Task: estimate the HSE06 with spin-orbit coupling where it matters, averaged at 300 K, over all directions result for CaCdSi2As4 in I-4 (carriers: holes).
Answer: average effective mass of holes with the HSE06 hybrid functional 0.25 m0

Q: What does r2SCAN meta-GGA give for the (102) surface of TiRu4Si3 in I41/amd?
A: The workfunction is 4.8 eV.

Task: estimate the AMSET (r²SCAN's bands fitted to HSE06's, with spin-orbit coupling) result for MgIn$_{2}$SnO$_{6}$ in R3, No. 146 (temperature: 300, bands: hse06, carriers: electrons, doping: 19).
Answer: Seebeck coefficient calculated with AMSET at 300 K and an electron concentration of 10¹⁹ cm⁻³ -116 uV/K, AMSET power factor at 300 K and optimal electron doping 3.7 μW/(cm K²), (S²σ)_max along the best-performing axis (n-type, T = 300 K, AMSET) 3.8 μW/(cm K²), n-type power factor anisotropy at 300 K (AMSET, best-axis peak over worst-axis value at the same doping) 1.1 and zT_max (n-type, 300 K, assumed κ$_{lat}$) 0.10

Task: estimate the DFT-LDA result for PtSbSe in P213.
Answer: heat of formation -0.5 eV atom⁻¹